Simulation summary

[BEEF-vdW] FeV₁₁ in #71, (001) slab, 18.6 Å thick layer: work function = 4.9 eV
[DFT-r2SCAN] Ca3LaGe2 in Pmc21: V/N = 28 A^3/atom
[DFT-HSE06] Ir₂Si in #62, Li-for-Si substitution (Li_Si), 1 out of 8: near-Fermi-level density of states (DOS, window half-width ≈ 0.4 eV) = 0.297 states/eV per atom
[DFT-HSE06] PbB₂Se₄ in #97, Bi-for-Se substitution (Bi_Se), 1 out of 16 (remark: doubtful: it includes the strain energy of another functional's geometry): substitutional energy = 2.7 eV
[DFT (LDA)] NiCl₂ in #186, free-standing 2D crystal, thickness of 3 layers: cleaving energy = 0.2 J m-2
[HISS] NaLi4NBr2 in R-3m, neutral Na vacancy, 32-atom cell: theoretical widest band gap in the vicinity of the Fermi level = 3.509 eV, theoretical E_gap (HOMO-LUMO) = 0.000 eV
[DFT-PBEsol] Cu₄Ti₂ZrHfSi₈ in #107: theoretical bandgap energy = 0.0 eV
[DFT-PBEsol] GaFe₆Ge in #187, neutral N in an interstitial position (Nᵢ), 24-atom cell, μ_i = μ_i(pure element): formation enthalpy = -0.5 eV
[N12] Sr2Ag3ZnAl4 in C222, Mg substituting for Ag (4-fold site), 1 in 9: near-Fermi-level density of states (DOS, window half-width ≈ 0.4 eV) = 0.469 states/eV per atom
[DFT-PBEsol] NiRu in #156, (112̄0) slab, 3.9 Å thick layer: magnetization M = 0.4 μB/atom
[BEEF-vdW] Mg3Pt12Au in P4/mmm, Zn substituting for Mg (site 1 of 2), 1 in 6: substitutional energy = 1.0 eV
[DFT-HSE06] Cu3Au-type Pd₃Mn, (111) slab, 11.1 Å thick layer: spin polarisation in the vicinity of the Fermi level = -22.43 %, maximum local spin moment = 4.526 μB